tetragonal CuNb₈ [I4/mmm, no. 139] | r2SCAN | calculated density: 8.557 g/cm³ | average nearest-neighbour interatomic distance: 2.797 angstrom | length of lattice vector a: 9.628 angstrom | length of lattice vector c: 3.378 angstrom | mean distance d_avg of the 14 nearest atoms from the Cu site: 2.982 angstrom